An In atom (bonded to 4 O and 1 H; to 5 O without the defect; 1.88 Å from the defect) at an O vacancy holding one H (charge +1; as H on metal; the missing O was bonded to 2 In and 1 Zn; nearest metals In at 2.1 Å, In at 2.1 Å, Zn at 2.3 Å, Ga at 2.9 Å and Zn at 3.1 Å) in InGaZnO4 (amorphous) was studied in DFT-r2SCAN (remark: such values missed their lab check, which had only other elements; a learned potential made the glass; the structure isn't a minimum in HSE06), where its quadrupole coupling constant C_Q of ¹¹⁵In equals 283 MHz and its quadrupole asymmetry parameter η equals 0.30.
Al substituting for Ni at the Σ5 (210)[001] symmetric tilt grain boundary in CsCl-type NiAl (1.36 solute atoms per nm²) was studied in DFT-PBEsol (remark: not checked against measurements), where its E_seg (best site, relative to the matching site in bulk NiAl, negative if bound) equals -1.07 eV.
AlCl3(ads) → AlCl2(ads) + Cl(ads) on Al-terminated Al3Ta(110) was studied in harmonic transition-state theory on r2SCAN+rVV10//rev-vdW-DF2 (remark: the same calculation in rev-vdW-DF2 missed its lab check on barriers), where its log10 k_f(200 °C) in s⁻¹ equals 6.5, its log10 k_f(300 °C) in s⁻¹ equals 7.7, its log10 k_f(400 °C) in s⁻¹ equals 8.5, its log₁₀(k_−1/s⁻¹), reverse step, per site with θ = 1 for each reacting adsorbate, T = 300 °C equals 11.8 and its log10 of the reactive sticking probability at 300 °C equals 0.0.
An interstitial Fe atom in zinc-blende SiC (1×10²⁰ cm⁻³ of defects in the +2 charge state, neglecting phonon-carrier scattering) was studied in HSE06 (partly with r2SCAN force constants) + T-matrix and Boltzmann transport (remark: the same calculation in r2SCAN missed its lab check on dopants that give free carriers; the defect's scattering is probably a little low), where its average phonon-defect scattering rate at 2 THz due to force-constant changes only equals 0.035 ns⁻¹, its average phonon-defect scattering rate at 3 THz due to force-constant changes only equals 0.20 ns⁻¹, its average phonon-defect scattering rate at 4 THz due to force-constant changes only equals 0.71 ns⁻¹, its average phonon-defect scattering rate at 6 THz due to force-constant changes only equals 5.2 ns⁻¹, its average phonon-defect scattering rate at 8 THz due to force-constant changes only equals 65 ns⁻¹ and its average phonon-defect scattering rate at 12 THz due to force-constant changes only equals 110 ns⁻¹.